At the r²SCAN level, ScZr2ZnN [P4/mmm] shows a nearest-neighbour bond length d(Sc–N) of 2.18 Å, a nearest-neighbour bond length d(Zr–N) of 2.22 Å and a nearest-neighbour bond length d(Zr–Zn) of 3.11 Å.

According to r2SCAN+U, KNa2FeO3 [Pnma] has a nearest-neighbour bond length d(Fe–O) of 1.86 Å, a nearest-neighbour bond length d(Na–O) of 2.30 Å and a nearest-neighbour bond length d(K–O) of 2.72 Å.

According to r2SCAN+rVV10, Rb3K4AgCl8 [C2/m] has a nearest-neighbour bond length d(Ag–Cl) of 2.86 Å, a nearest-neighbour bond length d(K–Cl) of 3.06 Å and a nearest-neighbour bond length d(Rb–Cl) of 3.18 Å.

At the r²SCAN level, La4SnGe [P21/m] shows a nearest-neighbour bond length d(La–Ge) of 3.02 Å, a smallest lanthanum–lanthanum separation d_min of 3.15 Å and a nearest-neighbour bond length d(La–Sn) of 3.31 Å.

According to r2SCAN+rVV10, RbHgInCl4 [P21/m] has a nearest-neighbour bond length d(In–Cl) of 2.36 Å, a nearest-neighbour bond length d(Hg–Cl) of 3.36 Å and a nearest-neighbour bond length d(Rb–Cl) of 3.41 Å.

At the r2SCAN+rVV10 level, Ca3SnBi4 [Pmn21] shows a nearest-neighbour bond length d(Sn–Bi) of 3.01 Å, a nearest-neighbour bond length d(Ca–Sn) of 3.22 Å and a nearest-neighbour bond length d(Ca–Bi) of 3.26 Å.

At the r2SCAN+rVV10 level, ScGaTe3 [Pnma] shows a nearest-neighbour bond length d(Ga–Te) of 2.61 Å and a nearest-neighbour bond length d(Sc–Te) of 2.89 Å.

At the r²SCAN level, ScPt2Ga7 [I4/mmm] shows a nearest-neighbour bond length d(Pt–Ga) of 2.51 Å, a smallest gallium–gallium separation d_min of 2.88 Å and a nearest-neighbour bond length d(Sc–Ga) of 2.88 Å.